DFT results

Ba2SrSiCl2 (Immm)
functional: rVV10
bulk modulus: 25 GPa

Ta-Mo-Ru-Au compound Ta3MoRu4Au4 (Imm2)
functional: MACE-MPA-0 (machine-learned potential)
remark: doubtful: the cell and its end members may not have kept one structure
energy of mixing from TaRuAu and MoRuAu in the I4mm structure: 8.221 meV/atom

RbHS (R3m), at a pressure of 3 GPa
functional: LDA
volume: 20 Å³ per atom

yttrium scandium indium telluride (YSc2In3Te6) (C2/m)
functional: PBEsol
shear modulus (Hill average): 23.54 GPa
Young's modulus (Hill average): 57.97 GPa
Poisson's ratio (Hill average): 0.231
longitudinal speed of sound in a polycrystal: 3.365 km/s
transverse speed of sound in a polycrystal: 1.989 km/s
elastic Debye temperature: 211.2 K